First-principles data

Compound & System & Method & Remark & Result \\
\hline
gaseous MoCp(NH2)⁺ & quartet, cation of: amido(cyclopentadienyl)molybdenum & ωB97X-D3(BJ) & - & net Hirshfeld charge on the Mo atom 0.77 e; net Hirshfeld charge on the C₅H₅ ligand 0.28 e; sum of Hirshfeld atomic charges in the amido ligand -0.05 e; spin population (Hirshfeld) of the molybdenum atom 2.73; Cp spin population (Hirshfeld) 0.22; Hirshfeld spin population of the amido group 0.06 \\
gaseous MoCp2Cl2⁺ & doublet, cation of: dichlorobis(cyclopentadienyl)molybdenum & ωB97X-D3(BJ) & - & net Hirshfeld charge on the Mo atom 0.61 e; partial charge per Cp ligand (Hirshfeld) 0.38 e; Hirshfeld charge q(Cl) per atom -0.19 e; spin population (Hirshfeld) of the molybdenum atom 0.77; Hirshfeld spin population on each cyclopentadienyl ligand 0.01; Hirshfeld ρ$_{s}$ per Cl atom 0.10 \\
gaseous MoOF3⁺ & singlet, cation of: trifluorooxomolybdenum & ωB97X-D3(BJ) & - & net Hirshfeld charge on the Mo atom 1.39 e; net Hirshfeld charge on the O atom -0.12 e; Hirshfeld charge q(F) per atom -0.09 e \\
gaseous MoSF4⁺ & doublet, rearranged, cation of: tetrafluorosulfidomolybdenum & ωB97X-D3(BJ) & - & net Hirshfeld charge on the Mo atom 1.10 e; net Hirshfeld charge on the S atom 0.28 e; lowest F Hirshfeld atomic charge -0.13 e; most positive fluorine Hirshfeld atomic charge -0.01 e; spin population (Hirshfeld) of the molybdenum atom 0.83; spin population (Hirshfeld) of the sulfur atom -0.04 \\
gaseous MoCl(NMe2) & name: chloro(dimethylamido)molybdenum & ωB97X-D3(BJ) & - & net Hirshfeld charge on the Mo atom 0.43 e; net Hirshfeld charge on the Cl atom -0.33 e; sum of Hirshfeld atomic charges in the dimethylamido ligand -0.11 e; spin population (Hirshfeld) of the molybdenum atom 3.77; spin population (Hirshfeld) of the chlorine atom 0.12; Hirshfeld spin population on the dimethylamido ligand 0.11 \\
gaseous MoOCl(OMe)⁺ & doublet, cation of: chloro(methoxo)oxomolybdenum & ωB97X-D3(BJ) & - & net Hirshfeld charge on the Mo atom 1.08 e; Hirshfeld charge of the monatomic O ligand on the Mo center -0.20 e; net Hirshfeld charge on the Cl atom -0.01 e; total Hirshfeld charge of the OCH₃ ligand 0.12 e; spin population (Hirshfeld) of the molybdenum atom 0.93; Hirshfeld ρ$_{s}$ of the terminal O at the central Mo 0.00 \\
gaseous MoCl4(NCMe)2 & name: bis(acetonitrile)tetrachloromolybdenum & ωB97X-D3(BJ) & - & net Hirshfeld charge on the Mo atom 0.58 e; Hirshfeld charge q(Cl) per atom -0.28 e; Hirshfeld charge on each acetonitrile ligand 0.27 e; spin population (Hirshfeld) of the molybdenum atom 1.54; Hirshfeld ρ$_{s}$ per Cl atom 0.08; Hirshfeld spin population on each acetonitrile ligand 0.07 \\
gaseous Mo(EtCp)(CO)(NO) & name: carbonyl(ethylcyclopentadienyl)(nitrosyl)molybdenum & ωB97X-D3(BJ) & - & net Hirshfeld charge on the Mo atom 0.43 e; Hirshfeld charge on the EtCp ligand -0.03 e; Hirshfeld partial charge on the carbonyl (CO) ligand -0.14 e; Hirshfeld charge on the nitrosyl ligand -0.26 e \\
gaseous MoSF3⁻ & triplet, anion of: trifluorosulfidomolybdenum & ωB97X-D3(BJ) & - & net Hirshfeld charge on the Mo atom 0.59 e; net Hirshfeld charge on the S atom -0.54 e; lowest F Hirshfeld atomic charge -0.36 e; most positive fluorine Hirshfeld atomic charge -0.35 e; spin population (Hirshfeld) of the molybdenum atom 1.65; spin population (Hirshfeld) of the sulfur atom 0.10 \\
gaseous MoO2Cl(OMe)⁻ & doublet, anion of: chloro(methoxo)dioxomolybdenum & ωB97X-D3(BJ) & - & net Hirshfeld charge on the Mo atom 0.71 e; stockholder (Hirshfeld) charge on each O atom attached solely to the central Mo -0.49 e; net Hirshfeld charge on the Cl atom -0.36 e; total Hirshfeld charge of the OCH₃ ligand -0.38 e; spin population (Hirshfeld) of the molybdenum atom 0.80; Hirshfeld spin population per terminal O on the central Mo 0.03 \\
gaseous MoCp(OMe)2⁺ & singlet, cation of: (cyclopentadienyl)dimethoxomolybdenum & ωB97X-D3(BJ) & - & net Hirshfeld charge on the Mo atom 0.72 e; net Hirshfeld charge on the C₅H₅ ligand 0.26 e; Hirshfeld charge on each methoxy ligand 0.01 e \\
gaseous Mo(iPrCp)H⁻ & sextet, anion of: hydrido(isopropylcyclopentadienyl)molybdenum & ωB97X-D3(BJ) & a ground state's spin is unsure & net Hirshfeld charge on the Mo atom -0.15 e; Hirshfeld charge on the isopropylcyclopentadienyl ligand -0.57 e; Hirshfeld charge of the monatomic H ligand on the Mo center -0.27 e; spin population (Hirshfeld) of the molybdenum atom 4.52; Hirshfeld spin population on the isopropylcyclopentadienyl ligand 0.42; Hirshfeld ρ$_{s}$ of the terminal H at the central Mo 0.06 \\
gaseous MoCl4(OiPr)⁻ & triplet, anion of: tetrachloro(isopropoxo)molybdenum & ωB97X-D3(BJ) & - & net Hirshfeld charge on the Mo atom 0.57 e; lowest Cl Hirshfeld atomic charge -0.40 e; most positive chlorine Hirshfeld atomic charge -0.28 e; Hirshfeld charge on the isopropoxide ligand -0.24 e; spin population (Hirshfeld) of the molybdenum atom 1.64; lowest spin population on an individual chlorine atom from Hirshfeld analysis 0.05 \\
gaseous MoCl(NMe2)⁻ & sextet, anion of: chloro(dimethylamido)molybdenum & ωB97X-D3(BJ) & a ground state's spin is unsure & net Hirshfeld charge on the Mo atom 0.06 e; net Hirshfeld charge on the Cl atom -0.54 e; sum of Hirshfeld atomic charges in the dimethylamido ligand -0.53 e; spin population (Hirshfeld) of the molybdenum atom 4.60; spin population (Hirshfeld) of the chlorine atom 0.15; Hirshfeld spin population on the dimethylamido ligand 0.25 \\
gaseous MoH(CO)2 & name: dicarbonylhydridomolybdenum & ωB97X-D3(BJ) & - & net Hirshfeld charge on the Mo atom 0.48 e; net Hirshfeld charge on the H atom -0.14 e; stockholder (Hirshfeld) charge on each carbon monoxide ligand -0.17 e; spin population (Hirshfeld) of the molybdenum atom 0.82; spin population (Hirshfeld) of the hydrogen atom 0.01; Hirshfeld spin density on each carbonyl ligand 0.08 \\